Calculations on tetragonal strontium molybdate(VI) with revTPSS yield a P-wave velocity of 4.88 km s⁻¹, a transverse sound speed cT of 2.65 km s⁻¹ and a characteristic Debye temperature Θ of 357 K. In experiments on it, the longitudinal speed of sound is 5.106 km/s (298 K, Hill average from single-crystal elastic constants, ultrasonic pulse), the transverse speed of sound is 2.83 km/s (298 K, Hill average from single-crystal elastic constants, ultrasonic pulse) and the Debye temperature is 252 K (scheelite, from elastic constants).